Re3N [P-6m2] by PBEsol + SOC → room-temperature resistivity 14 micro-ohm cm
Mg3BiN [Pm-3m] by r2SCAN + SOC (remark: The undoped crystal's own electrons and holes change the coefficient by 10 μV/K or more up to 10¹⁸ per cm³ at 900 K, and the second set's often at heavier doping and lower temperature too. Those values hang on the gap, and on giving electrons and holes the same relaxation time. r2SCAN usually makes a gap too narrow. HSE06 gives these bands a gap of 0.80 eV) → undoped electrical conductivity over relaxation time at 600 K 0.0056 ×10¹⁸ per Ω m s, undoped electrical conductivity over relaxation time at 900 K 0.099 ×10¹⁸ per Ω m s
MgAl2TeS6 [C2/c, no. 15] by r²SCAN → specific isochoric heat capacity c_v at T = 298 K 0.548 J/g·K
MnPS4 [C2/m] by r2SCAN+rVV10 → Mn phonon band center 257 cm^-1, P phonon band center 289 cm^-1, S phonon band center 268 cm^-1
BaNiF4 [Cmc21, no. 36] by r2SCAN+U → Ba phonon band center 99 cm^-1, Ni phonon band center 234 cm^-1, F phonon band center 266 cm^-1
FePd2Se2 [Ibam, no. 72], inner-shell 2p electrons of Fe atoms, reference: LaFePO, in space group 129 by r²SCAN → BE relative to E_F 707.31 eV, XPS chemical shift 0.51 eV, initial-state component of the XPS chemical shift 0.63 eV, relaxation contribution to the binding energy shift -0.12 eV
AgCuAl2Te4 [I-4] by r2SCAN + SOC → intrinsic a-axis thermopower at 900 K -466 uV/K, intrinsic c-axis thermopower at 900 K -360 uV/K
Er3CuSiS7 [P63] by r²SCAN → nearest-neighbour bond length d(Si–S) 2.10 Å, nearest-neighbour bond length d(Cu–S) 2.22 Å, nearest-neighbour bond length d(Er–S) 2.72 Å